formula, symmetry, observed, method, result
Mg3TeO6, #148, -, DFT (r2SCAN), "lattice thermal conductivity along the most conductive direction at 300 K (BTE, r2SCAN) 8.37 W/(m K)"
In7Te10, #155, -, hybrid DFT (HSE06), calculated Eg (direct) 1.73 eV; bandgap calculated with spin–orbit coupling (SOC) 1.56 eV
GaSnO2, R-3m, -, "the Boltzmann equation for a metal (on r2SCAN's electron-phonon coupling, with PBEsol's spin-orbit correction)", "r2SCAN electron mean free path at 300 K, including any spin-orbit correction 20.7 nm; resistivity due to phonon scattering at 300 K, calculated with the r2SCAN functional and any correction for spin-orbit interaction 8.53 micro-ohm cm; 300 K resistivity of 8-nm-wide square nanowires from r2SCAN, corrected for spin-orbit interaction where applicable 14.8 micro-ohm cm; Drude scattering time τ at 300 K 13.2 fs; ρ_max/ρ_min over directions (r2SCAN, SOC-corrected where applicable) 18.91; r2SCAN electron-phonon resistivity at 300 K in the lowest-resistivity direction, including any SOC correction 5.84 micro-ohm cm"
ScAu4In, #12, -, DFT (r2SCAN), density 14.02 g/cm^3; formation energy ΔEcp relative to the most competing phases 19 meV/atom; crystal binding energy relative to isolated atoms 3.89 eV/atom; density of states at the Fermi energy 0.32 per eV per atom
BaMg2Sb2, #164, "density 4.47 g/cm³ (Al2CaSi2 type, X-ray density)", r2SCAN+rVV10, density 4.44 g/cm^3; formation energy ΔEcp relative to the most competing phases -112 meV/atom; crystal binding energy relative to isolated atoms 3.25 eV/atom
Mg2Co5B4, Pbam, -, DFT-PBEsol, full-QHA αV/3 at 300 K (PBEsol) 9.4 ppm/°C; proportion of the positive thermal expansion contribution cancelled by negative-Grüneisen phonons at 300 K in PBEsol 0.00 %
gamma-orthorhombic B, -, "density 2.544 g/cm³ (γ-B28); B (β-rhombohedral, R-3m): cohesive energy 570 kJ/mol (enthalpy of sublimation)", DFT (r2SCAN), density 2.57 g/cm^3; formation energy ΔEcp relative to the most competing phases 29 meV/atom; crystal binding energy relative to isolated atoms 6.16 eV/atom
MgHgSe2(102), #122, -, DFT (r2SCAN), surface energy σ 0.35 J/m²